compound; space group; theory; result
Ca7Mg6Si14; P6/mmm, No. 191; DFT (r2SCAN); "elastic constant (C11) 130 GPa; elastic constant (C12) 45.5 GPa; elastic constant (C13) 18.8 GPa; elastic constant (C33) 88.9 GPa; elastic constant (C44) 37.2 GPa"
C13H14N2O4; P21, No. 4; r²SCAN+rVV10; "elastic constant (C11) 27.9 GPa; elastic constant (C12) 10.2 GPa; elastic constant (C13) 12.8 GPa; elastic constant (C22) 26.7 GPa; elastic constant (C23) 8.9 GPa; elastic constant (C33) 21.3 GPa"